[HSE06 on r2SCAN geometries] gallium-doped SiGe (F-43m) with a dopant concentration of 7.3×10²⁰ atoms/cm³ (3.12% of the germanium replaced), ordered alloy, periodic array of neutral dopants, at the undoped r2SCAN lattice, no spin-orbit coupling (remark: not checked against measurements): position of the L conduction-band minimum relative to Ec before doping = 0.427 eV, dopant-induced change in the L-valley offset from the conduction band edge = 0.014 eV
[scalar-relativistic PBE0] isolated neutral Mn–In diatomic system, lowest electronic state found, head-on collision, by centre-of-mass energy (remark: not checked against measurements): minimum approach distance at an energy of 1 eV = 2.146 Å, minimum approach distance at an energy of 3 eV = 1.939 Å, minimum approach distance at an energy of 10 eV = 1.664 Å, minimum approach distance at an energy of 30 eV = 1.403 Å, minimum approach distance at an energy of 100 eV = 1.102 Å, minimum approach distance at an energy of 300 eV = 0.839 Å
[DFT-r2SCAN] AlN in P63mc, recoiling Al atom, wurtzite structure, bonded to 4 N, 192-atom cell at 0 K, kicked along [-0.7 1 -0.3 0.12], 50° from pointing at a bonded neighbour, on a line that passes 0.8 Å from the Al atom 3.0 Å ahead, one trajectory after a recoil of 39.1 eV (remark: not checked against measurements): trajectory maximum of E_pot − E_pot(perfect crystal) = 29.25 eV
[harmonic transition-state theory on r2SCAN+rVV10//rev-vdW-DF2] loss of one H atom from adsorbed CHNC(CH3)NC to the Rh(111) surface, leaving CNC(CH3)NC* and H* (remark: the same calculation in rev-vdW-DF2 missed its lab check on barriers; no saddle, as the path falls straight to the products; the slab's lower magnetic state isn't used): decadic logarithm of the forward rate coefficient in s⁻¹ at 200 °C = 5.3, decadic logarithm of the forward rate coefficient in s⁻¹ at 300 °C = 6.8, decadic logarithm of the forward rate coefficient in s⁻¹ at 400 °C = 7.8, log10 of the reverse rate constant in s⁻¹ at 300 °C, per site at unit coverages = 1.7
[DFT-r2SCAN] sapphire (Al2O3), H at an interstitial site paired with Ge substituting for Al, charge -2, C3 symmetry, atom: the defect's H, with 1 Ge and 1 Al as neighbours: Ge-H-Al angle = 180 °
[DFT-HSE06] InGaZnO4 in P2/m, W substituting for Ga, with its cations ordered, in its lowest form at each charge (remark: not checked against measurements): lowest principal value of the elastic dipole tensor for q = +3, EF = E_VBM (positive = expansive) = 8.0 eV, middle eigenvalue of the elastic dipole tensor, charge state +3, EF at the valence band maximum (positive for lattice expansion) = 13.5 eV, largest eigenvalue of the defect force-dipole tensor at charge +3, with the Fermi level at the valence band edge (positive when the defect expands the lattice) = 24.7 eV
[DFT-PBEsol] Er-substituted m-phase ZrO2 (P21/c) with an Er cation fraction of 12.5% and a compensating O-vacancy fraction of 3.12%, stress-free, one quasi-random Zr28Er4O62 cell (remark: not checked against measurements; a more distorted form of the stress-free polar phase is lower): relative energy with respect to the ferroelectric Pca2_1 phase = -44.2 meV per formula unit
[HSE06 (partly with r2SCAN force constants) + T-matrix and Boltzmann transport] 3C-GaP, O substituting for P, charge -1, no free-carrier scattering, 1e20 defects/cm³ (remark: the same calculation in r2SCAN missed its lab check on dopants that give free carriers; from a small supercell, whose images affect the defect strongly): κL (300 K, defect mass perturbation only) = 109 W/m-K